First-principles data

Task: estimate the r²SCAN ΔSCF result for a substitutional antimony dopant next to a substitutional phosphorus dopant in diamond-cubic Ge (at the measured lattice, charge 0, atom: Ge with 1 P at 2.34 Å and 3 Ge at 2.45 to 2.46 Å, 2.3 Å from the defect) (remark: such values missed their lab check; one k-point can split like atoms by about 0.3 eV).
Answer: core-level Ge 2p binding-energy shift (relative to the perfect crystal) 0.11 eV, initial-state part of the Ge 2p shift (relative to the perfect crystal) 0.12 eV and final-state (screening) part of the Ge 2p shift (relative to the perfect crystal) -0.01 eV